Formula, Space group, Case, Method, Remark, Result
β-Si3N4(0001) surface with 6.0 Si-H and 6.0 NH groups per nm², -, "etch step (*N)2(*NH)SiH + HCl(g) → (*N)(*NH)SiHCl + *NH (HCl breaking the Si-N back bond (to *N)), simulation box with 1.50 nm² in-plane area", transition-state theory on r²SCAN+rVV10, this method missed its lab check on barriers, log10 of the forward rate per vacant site (s⁻¹) from the gas at a reactant partial pressure of 1 Torr and 25 °C -15.3; log10 of the forward rate per vacant site (s⁻¹) from the gas at a reactant partial pressure of 1 Torr and 250 °C -7.7; log10 of the forward rate per vacant site (s⁻¹) from the gas at a reactant partial pressure of 1 Torr and 600 °C -3.6; log base 10 of the per-second reaction rate constant of the adsorbed species at 25 °C -10.9; log base 10 of the per-second reaction rate constant of the adsorbed species at 250 °C -1.1; log base 10 of the per-second reaction rate constant of the adsorbed species at 600 °C 4.1
cadmium(II) telluride (CdTe), -, "V_Cd–H_i center, charge -1, C3v symmetry, local vibrational mode: the highest of 2, mainly a stretch of Te-H", RPBE at r²SCAN's lattice, -, "harmonic vibrational frequency (64-site supercell, single k-point) 1989 cm^-1"
(101)-oriented alpha-cristobalite SiO2 with 4.9 Q3 Si-OH surface sites per nm², -, "band of the bend of OH bonded to Si (mixed with the Si-O stretch of OH bonded to Si; motion of the slab's own bonds; 5 modes per cell) at the reacting site after the step O-MoOCl3* + NH3 → O-MoOCl2(NH2)* + HCl (earlier: MoOCl4 binds at O-H and loses Cl as HCl), computational cell 1.6 nm² in area", DFT (PBEsol), not checked against measurements; the product may have lower forms, IR intensity per cell with the field normal to the surface 560 km/mol
"(100) surface of Si0.5Ge0.5 with each dimer capped by OH at silicon and H at germanium, the groups alternating sides along the row", -, "surface Si atom (bonded to O and 2 Ge, and to F of the adsorbate; 0.7 Å below the adsorbate-free surface's top heavy atom) beside reacted SF6 (split into F4S (with no bond to the surface) and 2 × F (on Si)), adsorbed at a surface density of 0.82 × 10¹⁴ per cm²", HSE06 ΔSCF on r²SCAN+rVV10 geometries, "its lab check passed, but had no case like this; one random arrangement of the alloy; other products may be lower", BE(Si 2p3/2) relative to E_vac of the surface prior to adsorption (single-line experimental calibration) 105.81 eV; XPS chemical shift of Si 2p3/2 from the substrate component 2.07 eV
O at an interstitial site in a-Ga2O3, -, "at a site where it rests at charge 0 as a peroxide ion, with O bonded to Ga at 1.93 Å, Ga at 1.95 Å, and O bonded to Ga at 1.93 Å, Fermi level at the conduction band minimum, against ½O2", hybrid DFT (HSE06), "a learned potential made the glass; not checked against measurements, and a related check on crystals missed; one site in one model; includes a lasting rearrangement of the glass", defect formation energy E^f[X^q] for q = -2 -2.18 eV
adsorbate-free Au(111) surface, -, "ordered monolayer of the alkyne C8H6 (R-C≡CH → RCC* + ½ H2, R = phenyl), areal density 3.92 nm⁻², 2-molecule supercell", BEEF-vdW on rev-vdW-DF2 geometries, not checked against measurements; without the herringbone reconstruction, monolayer formation energy per molecule from the uncoated substrate and the vapor (negative values favorable) 0.34 eV; work function of the bare surface 5.39 eV
the reaction MoO2Br2* + Al* → MoO2Br* + AlBr* on Mo(321) precovered with 5.4 Al per nm², -, 1.11 nm² cell, rev-vdW-DF2, -, "transition-state Mo–Br bond length for the bond being broken 3.47 angstrom; forming Br-Al bond distance at the TS 2.84 angstrom; absolute value of the transition-state imaginary frequency, frozen slab 74 cm^-1; transition-state net Bader charge of the adsorbate -2.91 e; zero-point energy correction to the forward activation energy -0.01 eV"
single Sn adatom at an A step (with a square microfacet) of Co(0001), -, -, r²SCAN+rVV10, this method missed its lab check on metal adatoms, "step-foot adsorption energy, E_ads = E(slab+atom) − E(slab) − E(atom) -4.802 eV"
niobium diboride (NbB2), "P6/mmm, no. 191", "vacancy-mediated migration of Hf, substituting for Nb, as a complex with a vacant Nb site", DFT (r2SCAN), -, QTAIM charge of Hf in the ground-state configuration 1.73 e; magnetic moment of the hafnium atom in the minimum-energy configuration 0 μ_B; ground-state relaxation volume -2.8 Å^3; nearest hafnium-boron separation in the lowest-energy state 2.45 angstrom; nearest hafnium-niobium separation in the lowest-energy state 3.11 angstrom
TiAlN2, "I4_1/amd, no. 141", "bound P–vacancy pair, with the vacancy on the Al site,, P with 3 NN N, one host atom moved: Ti_Ti → Ti_Al", DFT (r2SCAN), -, energy quantum of the softest of the three localised phosphorus vibrations with the host held fixed 45 meV; energy quantum of the second-highest of the three localised phosphorus vibrations with the host held fixed 49 meV; highest of the three localised-mode energies of phosphorus (frozen host) 51 meV
"H3O⁺-promoted hydrolysis in water of the Hf-O bond in Hf(OSiH3)2(OH)-OSiH3, a cluster model of hafnium silicate", -, "3 additional explicit water molecules, 1 M etchant, hydrolysis", LC-ωPBE-D3(BJ)/SMD//B3LYP-D4, "this method missed its lab check; includes the metal's uptake of water; the metal may hold too few waters; forms with a further bridge, which can be much lower, were left out", Gibbs energy change ΔG for forming the prereaction complex from the separated reactants at 25 °C -61.5 kJ mol⁻¹; Gibbs free energy of activation for Hf–O bond cleavage at 25 °C relative to the separated reactants -3.7 kJ mol⁻¹; Gibbs free energy of the product complex relative to the separated reactants at 25 °C -26.2 kJ mol⁻¹
amorphous In-Ga-Zn oxide (In:Ga:Zn = 3:1:1), -, "O atom (bonded to 2 In and 3 Zn at 2.06 to 2.49 Å), defect-free, quenched sample 8", LAK on r²SCAN geometries, such values missed their lab check; a learned potential made the glass, ¹⁷O quadrupole coupling constant (C_Q) -2.08 MHz
hydroxylated anatase TiO2(001) surface (4.7 terminal OH/nm²), -, "O atom (bonded to H and C; accepting an H bond from O, donating 2 H bonds to O) of intact adsorbed acetylacetone (enol), adsorbed at a surface density of 0.78 × 10¹⁴ per cm²", r²SCAN ΔSCF on r²SCAN+rVV10 geometries, the real surface's full reconstruction is left out, BE(O 1s) relative to E_vac of the surface prior to adsorption (single-line experimental calibration) 539.04 eV; XPS chemical shift of O 1s from the substrate component 3.39 eV; initial-state component of the O 1s binding energy shift with respect to the substrate line 1.59 eV; final-state contribution to the O 1s core-level shift relative to the substrate peak 1.80 eV
SiO2-covered Si(001) (model #3), -, Si atom (bonded to 1 H at 1.69 Å and 4 Si at 2.34 to 2.49 Å; bonded to the added H; 7.8 Å into the Si from the other interface) at interstitial H (charge -1; 8.9 Å into the Si from the interface) in a stack, PBEsol ΔSCF on HSE06 geometries, atoms' shifts narrowly missed their lab check; one small model of the interface; the frozen core made Si's shifts 12% too large in test molecules, "Si 2p core-level shift (CLS) referenced to the same atom in the defect-free cell -0.40 eV; Si 2p initial-state shift referenced to the same atom without the defect -0.40 eV; ΔE_B^final(Si 2p), screening term only, vs. the same atom without the defect 0.00 eV"
lead zirconate titanate 50/50 (Pb2ZrTiO6), "R3m, no. 160", Au_Ti, r²SCAN with HSE06 band edges, "spin-orbit coupling matters here, and is left out; less sure for a partly filled d or f shell; the host's gap is unsure", (1−/3−) level relative to the valence band maximum 1.58 eV; (1−/3−) level's depth below the conduction band minimum 2.30 eV
single I-for-Si substitution 4.5 Å deep in the Mo/Si-terminated (110) slab of tetragonal MoSi2, -, -, rev-vdW-DF2, this method missed its lab check on pure metals, "E_sub (I from HI(g) − ½H2(g), Si to Si(s)) 4.26 eV"
niobium disilicide (NbSi2), "P6_222, no. 180", Ti_i, DFT (r2SCAN), not checked against measurements, "dissolution energy of Ti, referenced to bulk Ti 3.75 eV"
F on O's site in amorphous In-Zn oxide (In:Zn = 1:1), -, "at an O site originally bonded to Zn at 1.97 Å, Zn at 1.98 Å, Zn at 2.02 Å, In at 2.21 Å", hybrid DFT (HSE06), a learned potential made the glass; not checked against measurements; one site in one model, "Fermi level, counted upwards from the conduction band minimum, at which the ion takes two electrons and parts into a neutral O vacancy and a distant ion (charge +1) 1.26 eV"
graphene with an adsorbed W_4 cluster, -, no chemical reaction with the support, r²SCAN+rVV10, this method missed its lab check, E(heaped or upright) − E(flat-lying) -1.12 eV
gallium(III) nitride (GaN), -, "Co_Ga, charge +1, spin 5/2, about C3v symmetry, nucleus: N with 1 Co at 1.91 Å and 3 Ga at 1.98 to 1.99 Å, 1.91 Å from the atom with the most spin, mean of 3 alike", r²SCAN on HSE06 geometries, in a test radical the isotropic part was over 25% off the all-electron value, ¹⁴N isotropic hyperfine coupling constant 8.70 MHz; nitrogen-14 anisotropic hyperfine parameter (A∥ − a)/2 1.62 MHz
2H-phase MoS2 (P63/mmc) with 1% Sb-for-S substitution (dopant concentration 3.7×10²⁰ cm⁻³), -, "undoped r2SCAN+rVV10 cell shape and volume, layered bulk with periodically placed neutral dopants", r²SCAN on r²SCAN+rVV10 geometries, the same calculation in HSE06 missed its lab check, "SOC-induced change in optical effective mass (undoped host, rigid bands, same hole concentration) 0.0 %"
formation of TiCl3 and GeH3Cl from TiCl4 and GeH3 via gas-phase abstraction, -, -, collision-limit rate theory on PBE0-D3(BJ)//ωB97X-D3(BJ), "not checked against measurements; no saddle was found, and the real rate may be far lower", log10 of an upper limit on the rate constant (cm³ molecule⁻¹ s⁻¹) at 100 °C in the high-pressure limit -9.5; log10 of an upper limit on the rate constant (cm³ molecule⁻¹ s⁻¹) at 200 °C in the high-pressure limit -9.5; log10 of an upper limit on the rate constant (cm³ molecule⁻¹ s⁻¹) at 300 °C in the high-pressure limit -9.4; log10 of an upper limit on the rate constant (cm³ molecule⁻¹ s⁻¹) at 400 °C in the high-pressure limit -9.4
"amorphous multicomponent oxide with In, Ga and Zn cations in a mole ratio of 1:1:2", -, "O atom (bonded to 2 In and 1 Ga; 3.56 Å from the defect) at an O vacancy holding one H (charge -1; as H on metal; the missing O was bonded to 1 In, 1 Ga and 2 Zn; nearest metals In at 1.6 Å, Ga at 1.6 Å, Zn at 2.5 Å, Ga at 2.9 Å and Zn at 2.9 Å)", DFT (r2SCAN), "not checked against measurements; a learned potential made the glass; metals trap two of the electrons, and in HSE06 such forms are almost never as stable as charge +1; without the cell's charged background, about 0.2 eV higher per unit of positive charge; with the core hole its sign may differ", "initial-state contribution to the O 1s binding energy shift from the average over O atoms in the defect-free film -0.20 eV; initial-state contribution to the O 1s binding energy shift, referenced to the same atom with no defect present -0.21 eV"
interstitial hydrogen near the interface between amorphous La2O3 and the underlying amorphous SiO2, -, "d = 1.6 Å from interface 1 into a-La2O3, first shell: 1 La / 1 O (charge +1), 3 La (charge -1)", hybrid DFT (HSE06), "one site in one model; the H stays a proton, with its electrons on the stack's own atoms; this method missed its lab check", "a_iso (139La, atom with the most spin, q = 0) 326.5 MHz"